First-principles data

Q: What does TASK give for an O vacancy plus Cl close to the interface between Al2O3 and the cation-terminated (001) face of In0.5Ga0.5As (0.1 Å into the In0.5Ga0.5As from interface 1, the upper cation-terminated (001) face of In0.5Ga0.5As against Al2O3) (remark: one site in one model; one charge is only metastable; includes a wider rearrangement of the stack; its depth differs with its charge; the same calculation in HSE06 missed its lab check)?
A: The (0/-1) charge transition level above the VBM of In0.5Ga0.5As is -0.15 eV.

Task: estimate the TASK result for V_In near the interface of coherently strained In0.5Ga0.5As on InP(001) (5.1 Å into the In0.5Ga0.5As from interface 1, at a site bonded to 4 As) (remark: one site in one model; the same calculation in HSE06 missed its lab check).
Answer: (-2/-3) charge transition level above the VBM of In0.5Ga0.5As 0.56 eV